1. monoclinic AlSrLiN₂ (space group No. 14): r²SCAN bulk modulus 89 GPa
2. triclinic Bi₁₀Ge₄O₂₃ (space group No. 1), element: O, temperature: 1200, vacancies: 2: PET-MAD corrected by r2SCAN, by classical dynamics log10 of O's tracer diffusion coefficient (or its upper limit) at 1200 K with 2% of its sites empty, in dynamics under a potential corrected by DFT -6.38 cm²/s, log ionic conductivity of O (or its upper limit) at 1200 K with 2% of its sites empty -0.88 log₁₀ of S/cm, activation energy of O's diffusion with 2% of its sites empty, in dynamics under a potential corrected by DFT 0.63 eV
3. monoclinic Sn₂InTe₂Br (space group No. 11): r2SCAN+rVV10 formation energy -0.42 eV/atom
4. tetragonal Zr₂CaON₂ (space group No. 139): r²SCAN volume 12.5 Å³/atom